Within GGA-PBEsol, ZrO₂ in the tetragonal P42/nmc phase with 1.56% anion-site C substitution and compensating vacancies on 1.56% of the O sites (stress-free, Zr32CO62 cell) (remark: the same calculation in r2SCAN+rVV10 missed its lab check) is found to have a mean static relative permittivity at constant strain of 48.1, a minimum principal value of the static relative permittivity tensor at fixed strain of 20.8, an intermediate principal component of the static permittivity tensor (clamped) of 60.8 and a largest principal static relative permittivity ε^S of 62.7. Within GGA-PBEsol, Ca-doped tetragonal (P42/nmc) Hf₀.₇₅Zr₀.₂₅O₂ with Ca on 6.25% of cation sites and compensating vacancies on 3.12% of O sites (stress-free, one quasi-random Hf23Zr7Ca2O62 cell) (remark: the same calculation in r2SCAN+rVV10 missed its lab check; the tetragonal cell is distorted, and is tetragonal only on average; linear only in small fields) is found to have a mean static relative permittivity at constant strain of 32.6, a minimum principal value of the static relative permittivity tensor at fixed strain of 27.0, an intermediate principal component of the static permittivity tensor (clamped) of 30.9 and a largest principal static relative permittivity ε^S of 39.8. Within HSE, ZrO₂ (polar orthorhombic, Pca2_1) with Sr on 3.12% of cation sites and O-site vacancies of which 1.56% of O sites are compensating and 3.12% uncompensated (stress-free, one quasi-random Zr31SrO61 cell) (remark: not checked against measurements) is found to have a mean static relative permittivity at constant strain of 25.7, an orientationally averaged ε_∞ of 4.98, an ε_a at fixed strain (static, long axis) of 21.5, a static dielectric tensor component ε_22 at constant strain of 26.4 and a κ along the polar axis c (static, fixed strain) of 29.0. P21/c Hf₀.₇₅Zr₀.₂₅O₂ with 6.25% of the cations replaced by Mg, charge-balanced by O vacancies at 3.12% site concentration (stress-free, one quasi-random Hf23Zr7Mg2O62 cell) was studied in GGA-PBEsol, where its mean static relative permittivity at constant strain equals 17.9, its minimum principal value of the static relative permittivity tensor at fixed strain equals 15.5, its intermediate principal component of the static permittivity tensor (clamped) equals 18.6 and its largest principal static relative permittivity ε^S equals 19.7. Within r²SCAN, Pca2₁ HfO₂ with 6.25% Mg on cation sites, compensated by vacancies on 3.12% of O sites ((001) film at -2% biaxial strain, one quasi-random Hf30Mg2O62 cell) (remark: not checked against measurements) is found to have a mean static relative permittivity at constant strain of 20.5, an ε_⊥ (static, normal to the film plane, fixed strain) of 23.1, an orientationally averaged ε_∞ of 4.59, an ε_a at fixed strain (static, long axis) of 17.8, a static dielectric tensor component ε_22 at constant strain of 20.5 and a κ along the polar axis c (static, fixed strain) of 23.1. Within LDA, HfO₂ in the tetragonal P42/nmc phase with 6.25% magnesium and 12.5% niobium substitution on the cation sublattice (stress-free, one quasi-random Hf26Nb4Mg2O64 cell) (remark: the same calculation in r2SCAN+rVV10 missed its lab check; the tetragonal cell is distorted, and is tetragonal only on average; the cell is held, and may deform if free) is found to have a mean static relative permittivity at constant strain of 44.0, a minimum principal value of the static relative permittivity tensor at fixed strain of 19.6, an intermediate principal component of the static permittivity tensor (clamped) of 52.1 and a largest principal static relative permittivity ε^S of 60.3. HfO₂ in the tetragonal P42/nmc phase with 6.25% scandium and 3.12% molybdenum substitution on the cation sublattice (stress-free, one quasi-random Hf29Sc2MoO64 cell) was studied in GGA-PBEsol (remark: the same calculation in r2SCAN+rVV10 missed its lab check), where its mean static relative permittivity at constant strain equals 62.4, its minimum principal value of the static relative permittivity tensor at fixed strain equals 19.7, its intermediate principal component of the static permittivity tensor (clamped) equals 79.8 and its largest principal static relative permittivity ε^S equals 87.6. Gd-doped tetragonal (P42/nmc) Hf₀.₂₅Zr₀.₇₅O₂ with Gd on 6.25% of cation sites and compensating vacancies on 1.56% of O sites (stress-free, one quasi-random Zr23Hf7Gd2O63 cell) was studied in r²SCAN+rVV10 (remark: this method missed its lab check), where its mean static relative permittivity at constant strain equals 41.2, its minimum principal value of the static relative permittivity tensor at fixed strain equals 21.4, its intermediate principal component of the static permittivity tensor (clamped) equals 46.8 and its largest principal static relative permittivity ε^S equals 55.5.